Calculated properties

Crystal; Functional; Remark; Result
one Br atom on suspended graphene with a hexavacancy whose 6 rim carbons are each passivated by one H; RPBE-D3(0) on r²SCAN+rVV10 geometries; "r2SCAN+rVV10 missed the one such barrier measured; the atom probably desorbs more easily than it passes; partly strain, at r2SCAN+rVV10's lattice constant"; E_a for sheet penetration from the landing site 2.25 eV
one Li atom on free-standing pristine monolayer 1H-WSe2, at 6% biaxial tension; r²SCAN+rVV10; not checked against measurements; barrier to cross the sheet from its landing position 2.20 eV
single Cd atom on freestanding 1H-WS2 monolayer with two adjacent S column vacancies (four S atoms missing); HSE06+rVV10 on r²SCAN+rVV10 geometries; not checked against measurements; barrier to cross the sheet from its landing position 3.18 eV
lone rhenium atom on a free-standing one-layer 1H-WS2 membrane with a top-side S vacancy dimer; r²SCAN+rVV10; "not checked against measurements; from below, a trap on the path costs more to leave; assumes that the spin changes freely"; "E_a for penetration of the sheet from above, from the landing site 3.68 eV; activation energy for passing through the sheet from below, starting from the landing site 2.37 eV"
lone calcium atom on a free-standing one-layer 1H-WSe2 membrane with a top-side Se vacancy dimer; RPBE on r²SCAN+rVV10 geometries; "not checked against measurements; assumes that the spin changes freely"; "E_a for penetration of the sheet from above, from the landing site 5.14 eV; activation energy for passing through the sheet from below, starting from the landing site 3.88 eV"
one Hf atom on free-standing nanoporous graphene with a F-terminated one-ring pore (6 C atoms removed, 6 rim atoms each bonded to one F); RPBE on r²SCAN+rVV10 geometries; "not checked against measurements; a trap on the path costs more to leave"; barrier to cross the sheet from its landing position 0.24 eV
Nb adatom on a free-standing GaSe monolayer containing a single top-layer Se vacancy; RPBE on r²SCAN+rVV10 geometries; "not checked against measurements; a trap on the path costs more to leave; from below, a trap on the path costs more to leave; assumes that the spin changes freely; leaving the opening costs more; this method shows no barrier at that structure"; activation energy for passing through the sheet from below, starting from the landing site -0.11 eV
one C atom on free-standing monolayer 1H-WSe2 with two Se vacancies, one in each face and as close as they can be; HSE06-D3(BJ) on r²SCAN+rVV10 geometries; "r2SCAN+rVV10 missed the one such barrier measured; bonds of the sheet break open; only between two bound sites, not for getting free; partly strain, at r2SCAN+rVV10's lattice constant"; E_a for sheet penetration from the landing site 0.28 eV
one O atom on free-standing graphene with a divacancy whose 4 rim atoms each carry one H; HSE06-D3(BJ) on r²SCAN+rVV10 geometries; "r2SCAN+rVV10 missed the one such barrier measured; a trap on the path costs more to leave; only between two bound sites, not for getting free; partly strain, at r2SCAN+rVV10's lattice constant"; E_a for sheet penetration from the landing site 1.40 eV
single Fe atom on freestanding 1T-HfS2 monolayer with two S vacancies at nearest sites on opposite faces; r²SCAN+rVV10; not checked against measurements; barrier to cross the sheet from its landing position 1.59 eV
one Pb atom on substrate-free monolayer 1H-WS2 with an isolated O_S point defect in the top S sublayer; HSE06+rVV10 on r²SCAN+rVV10 geometries; "not checked against measurements; assumes that the spin changes freely"; "E_a for penetration of the sheet from above, from the landing site 7.39 eV; activation energy for passing through the sheet from below, starting from the landing site 7.30 eV"
Cr adatom on free-standing 1H-phase MoS2 monolayer under 4% biaxial tension with a top-face and a bottom-face S vacancy placed as close as possible; HSE06+rVV10 on r²SCAN+rVV10 geometries; "not checked against measurements; assumes that the spin changes freely"; barrier to cross the sheet from its landing position 1.85 eV
one selenium atom on suspended defect-free monolayer 1H-WS2; r²SCAN+rVV10; "r2SCAN+rVV10 missed the one such barrier measured; bonds of the sheet break open; new bonds form within the sheet; the atom probably desorbs more easily than it passes"; E_a for sheet penetration from the landing site 7.57 eV
one Mg atom on substrate-free monolayer 1H-MoSe2 with an isolated O_Se point defect in the top Se sublayer; RPBE on r²SCAN+rVV10 geometries; not checked against measurements; "E_a for penetration of the sheet from above, from the landing site 4.02 eV; activation energy for passing through the sheet from below, starting from the landing site 3.47 eV"
one Nb atom on substrate-free monolayer 1H-WS2 with an isolated O_S point defect in the top S sublayer; HSE06+rVV10 on r²SCAN+rVV10 geometries; "not checked against measurements; a trap on the path costs more to leave; from below, a trap on the path costs more to leave; assumes that the spin changes freely"; "E_a for penetration of the sheet from above, from the landing site 2.97 eV; activation energy for passing through the sheet from below, starting from the landing site 2.41 eV"
one S atom on free-standing monolayer h-BN with a four-atom hole (one N and its three neighbours) whose 6 rim atoms are replaced by O; RPBE-D3(0) on r²SCAN+rVV10 geometries; "r2SCAN+rVV10 missed the one such barrier measured; a lower path may be missing; the atom probably desorbs more easily than it passes; partly strain, at r2SCAN+rVV10's lattice constant"; E_a for sheet penetration from the landing site 1.30 eV
one Pb atom on substrate-free monolayer 1H-MoSe2 with an isolated O_Se point defect in the top Se sublayer; HSE06+rVV10 on r²SCAN+rVV10 geometries; "not checked against measurements; assumes that the spin changes freely"; "E_a for penetration of the sheet from above, from the landing site 4.67 eV; activation energy for passing through the sheet from below, starting from the landing site 4.31 eV"
single Cd atom on Se-deficient freestanding monolayer 1T-HfSe2, one Se atom removed from the top surface; rev-vdW-DF2 on r²SCAN+rVV10 geometries; "not checked against measurements; assumes that the spin changes freely"; "E_a for penetration of the sheet from above, from the landing site 2.92 eV; activation energy for passing through the sheet from below, starting from the landing site 2.04 eV"
one Pb atom on free-standing monolayer 1H-WSe2 with a vacancy of one W and three of its Se neighbours (cut from the upper face); r²SCAN+rVV10; "not checked against measurements; leaving the opening costs more"; "E_a for penetration of the sheet from above, from the landing site 1.25 eV; activation energy for passing through the sheet from below, starting from the landing site 1.26 eV; ΔE‡ for passage through the sheet from the most stable site 1.27 eV"
one Zr atom on free-standing 1L 1H-MoS2 with a 21.8°-misoriented 5-7 tilt boundary with Mo-Mo bonds; r²SCAN+rVV10; "not checked against measurements; assumes that the spin changes freely; leaving the opening costs more"; barrier to cross the sheet from its landing position 2.06 eV
one Sc atom on substrate-free monolayer 1H-WS2 with an isolated O_S point defect in the top S sublayer; r²SCAN+rVV10; not checked against measurements; "E_a for penetration of the sheet from above, from the landing site 4.32 eV; activation energy for passing through the sheet from below, starting from the landing site 3.07 eV"
one Co atom on free-standing monolayer 1H-MoSe2 with two neighbouring empty Se columns; r²SCAN+rVV10; "not checked against measurements; the path didn't fully converge; assumes that the spin changes freely; leaving the opening costs more"; "barrier to cross the sheet from its landing position 1.12 eV; ΔE‡ for passage through the sheet from the most stable site 1.18 eV"
one Pb atom on substrate-free monolayer 1H-MoTe2 with an isolated O_Te point defect in the top Te sublayer; RPBE on r²SCAN+rVV10 geometries; "not checked against measurements; the saddle is unconfirmed; assumes that the spin changes freely"; "E_a for penetration of the sheet from above, from the landing site 2.36 eV; activation energy for passing through the sheet from below, starting from the landing site 2.47 eV"
one Ga atom on free-standing monolayer 1H-MoTe2 with one Te vacancy in the upper face; rev-vdW-DF2 on r²SCAN+rVV10 geometries; not checked against measurements; "E_a for penetration of the sheet from above, from the landing site 3.43 eV; activation energy for passing through the sheet from below, starting from the landing site 1.91 eV"